Q: What does DFT (r2SCAN) give for an In atom (bonded to 5 O; 3.65 Å from the defect) at an O vacancy holding one H (charge -1; as H on metal; the missing O was bonded to 2 In and 2 Zn; nearest metals Zn at 2.1 Å, In at 2.2 Å, In at 2.3 Å, Zn at 2.3 Å and Ga at 3.4 Å) in underdense amorphous InGaZnO$_4$ of density 5.24 g/cm³ (remark: such values missed their lab check, which had only other elements; a learned potential made the glass; it may ionize in a larger cell; metals trap two of the electrons, and in HSE06 such forms are almost never as stable as charge +1; the sign means little, as η is near 1)?
A: The indium-115 quadrupolar coupling C_Q is 189 MHz and the electric-field-gradient (EFG) asymmetry η is 0.97.